Simulation summary

Crystal  Case  Method  Remark  Lower limit of log10 of the uptake rate on Ru(0001) over that on SiOCH (150 °C)  Upper limit of log10 of the uptake rate on Ru(0001) over that on SiOCH (150 °C)
clean Ru(0001) vs. SiOCH modelled as methylated a-SiO₂ with 2.8 Si-CH₃/nm² and 1.4 OH/nm²  initial uptake of (2,4-dimethylpentadienyl)(ethylcyclopentadienyl)ruthenium after the inhibitor acetylacetone (enol) (100 Pa; a layer with a one-molecule gap in each cell wherever it stays), gas-phase precursor at a pressure of 10 Pa  transition-state theory on rev-vdW-DF2//r2SCAN+rVV10 (no better than guessing on published processes)  this method missed its lab check on sticking probabilities; first steps on ideal surfaces, not a film's selectivity; one patch of a glass that a learned potential made; the limits are for a further step that takes 1 s or no time; the slab may have a lower form; this approach missed its lab check on selectivity; uptake on Ru(0001) may be too high; uptake on SiOCH may be too low  10.9  12.4